DFT results

In3BiSSeTe4 [Cm]; PET-MAD-S 1.6 (machine-learned potential) (remark: doubtful: it includes the strain energy of another functional's geometry); enthalpy of mixing ΔH_mix from the Cm end members In4SSeTe4 and Bi4SSeTe4: -2.412 meV per atom
monoclinic Bi2In2SSeTe4 [Cm]; rVV10; enthalpy of mixing ΔH_mix from the Cm end members In4SSeTe4 and Bi4SSeTe4: 10.06 meV per atom